At the HSE03 level, MgZnTe2 (Cm) (remark: doubtful: it includes the strain energy of another functional's geometry) shows an energy relative to the Cm order with 58% unlike pairs of 5.950 meV/atom.
According to DFT-r2SCAN, Mg2Zn2S3Se (P1) (P1-type order, 50% pairs of dissimilar atoms) has an energy relative to the Cm order with 58% unlike pairs of 13.86 meV/atom.
According to DFT-PBEsol, CdZnO2 (Cm) (P1-type order, 54% pairs of dissimilar atoms) has an energy relative to the Cm order with 58% unlike pairs of 5.684 meV/atom.